Calculated properties

According to r2SCAN+rVV10, the reaction [CH3O3S]* + HfCl4 → Cl* + [CH3O3S]HfCl3 at a full inhibitor layer of methanesulfonic acid (bound by MeSO3H + OH* → CH3SO3* + H2O; 3.4 per nm²), less one molecule per cell, on amorphous SiO2 surface with an OH density of 4.1 nm⁻² (1.45 nm² cell) (remark: an unconfirmed saddle; one patch of a glass that a learned potential made; the slab has a lower form) has a q_Bader of the reacting Si atom at the transition state of 3.30 e, a q_Bader of the reacting O atom at the transition state of -1.49 e, a q_Bader of the reacting Hf atom at the transition state of 2.58 e and a q_Bader of the reacting Cl atom at the transition state of -0.67 e.